First-principles data

Formula; System; Method; Remark; A_iso(²⁵Mg) [MHz]; Axial component b of the ²⁵Mg hyperfine tensor (A∥ = A_iso + 2b) [MHz]
periclase (magnesium oxide); complex of substitutional Na on the Mg site and substitutional Na on the Mg site, charge 0, spin 1, about D2h symmetry, nucleus: Mg with 6 O at 2.07 to 2.20 Å, 4.5 Å from the atom with the most spin, mean of 4 alike; hybrid DFT (HSE06); "HSE06, which gave the structure, may spread the hole too far; the isotropic part lacks core polarization"; 0.57; -0.11